First-principles data

ordered Ge0.3Si0.7 in R3m; HSEsol; calculated bandgap energy 0.95 eV; vs measured: Ge0.3Si0.7 (alloy, amorphous): optical gap = 1.5 eV (film, hydrogenated amorphous alloy)